{"compound": "low-density a-InGaZnO4 model with ρ = 4.75 g·cm⁻³", "system": "In atom (with a share of the trapped electrons; neighbours O at 2.12, 2.18 and 2.30 Å; nearest metal Ga at 3.04 Å; 1.62 Å from the defect) at an O vacancy (charge 0; the missing O was bonded to 3 In and 1 Ga; nearest metals In at 1.6 Å, In at 2.2 Å, In at 2.5 Å, Ga at 2.6 Å and Zn at 3.4 Å)", "method": "HSE06 on r2SCAN geometries", "remark": "such values missed their lab check, which had only other elements; a learned potential made the glass", "quadrupole coupling C_Q of ¹¹⁵In [MHz]": -404, "field-gradient asymmetry η": 0.75}